Computed values

orthorhombic InS (indium monosulfide) [Pnnm] / the RPA on a reaction (on r2SCAN's orbitals, with some energies from r2SCAN) (remark: with the correction of another form of a product) / energy given off on taking up O2 by the RPA 5.87 eV per molecule
monoclinic HgTeS$_{3}$ [P2$_{1}$/c], reaction: uptake_O2 / the RPA on a reaction (on r2SCAN's orbitals) / energy given off on taking up O2 by the RPA 3.59 eV per molecule